DFT results

compound & symmetry & case & method & calculated direct band gap [eV] \\
\hline
GaAl3P3As & - & (11-20) film, ≈10-Å-thick layer with the outermost As substituted by Sb, indices in the ordered crystal's lattice basis & optPBE-vdW & 1.694 \\
CuBiSeTe & R-3m & - & rev-vdW-DF2 & 0.307 \\
Mg2ZnS2Se(110) surface & Cmc2_1, no. 36 & 18.0-Å-thick slab & HISS & 4.386 \\
CdZn3S3Te(010) surface & Cm, no. 8 & 4.0-Å-thick slab & DFT-HSE06 & 3.745 \\
Pt2SSe3 & Cm, no. 8 & sheet, 2 ML & DFT-r2SCAN & 1.020 \\
Ta2AlO6(100) surface & P4_2/mnm, no. 136 & 9.3-Å-thick slab & DFT-r2SCAN & 1.002 \\
Pb2CdI6 & P-31m & sheet, 1 layer & HSE06+D3 & 3.550 \\
CuIn2AsS2 & I-4m2 & - & HSE12 & 0.990 \\